Calculated properties

O/TiN(111) (1 ML in bulk-continuation N sites, 1/3 of the O present as OH), N atom (in H5N2, which has no bond to the surface; bonded to 3 H and N; donating 2 H bonds to O) of reacted N2H4 (turned into H5N2 (with H from the slab, with no bond to the surface)), coverage 1.08 per nm² by r²SCAN ΔSCF on r²SCAN+rVV10 geometries (remark: not checked against measurements; an idealized termination; other products may be lower) -> initial-state (IS) contribution to the N 1s core-electron binding energy (CEBE) shift from N coordinated by 2 H and one N in gaseous N2H4, corrected by adding the adsorbate-free substrate's work function 3.19 eV